DFT results

## orthorhombic Sn2AlInBa3 [Imm2, no. 44]
DFT-r2SCAN results
DOS at the Fermi level: 0.36 per eV per atom